First-principles data

Q: What does rev-vdW-DF2 give for H atom adsorbed on Rh(211) at a C precoverage of 5.6 nm⁻² (1.07 nm² cell) (remark: the layer rearranges into a lower form than its reference)?
A: The shortest H–Rh bond length between adsorbate and surface is 1.81 Å.